Computed values

O vacancy capturing one H in amorphous In-Sc-O (In:Sc = 5:1) by HSE06 (remark: a learned potential made the glass; not checked against measurements; the RPA puts such levels lower in energy; some of its traps are shallow in r2SCAN, and may ionise in a larger cell; leaves out sites that trap nothing; at some sites another trap is over 1 eV lower) → standard deviation among sites of the thermodynamic charge transition level (+1/-1) 0.34 eV, σ[ε(+1/-1)] over sites, any downhill hops included for each charge state 0.10 eV